{"compound": "CsGeBr3", "space_group": "Pm-3m", "system": "on the lattice of CsSnBr3", "method": "DFT-r2SCAN", "harmonic mean of the directional hole effective masses [mₑ]": 0.146}
{"compound": "PbCO3", "space_group": "Pnma", "method": "SCAN", "harmonic mean of the directional hole effective masses [mₑ]": 1.016}